Computed values

With N12, we obtain for Hg₄S₃Se [P4̄m2, no. 115] a ΔE_f of -0.11 eV/atom.

Calculations on Hf₂FePtSb₂ [I4̄2d, no. 122] with hybrid DFT (HSE06) yield a ΔE_f of -0.68 eV/atom.

When PbO2 (rutile, P42/mnm) is measured, the formation enthalpy is -277 kJ/mol (298 K). Calculations on PbO2 [C2/m] with DFT-PBEsol yield a ΔE_f of -0.89 eV/atom.

With PBEsol+SOC, we obtain for CdZr₂Mo [P4/mmm, no. 123] (remark: doubtful: it includes the strain energy of another functional's geometry) a ΔE_f of -0.12 eV/atom.